orthorhombic Cs₄F₃Br [Pmmm]; DFT (LDA) (remark: doubtful); harmonic average of the effective mass of holes over crystal directions 0.789 m_0
InSb3S2Te4 [P1]; OFR2 (remark: doubtful); harmonic average of the effective mass of holes over crystal directions 0.296 m_0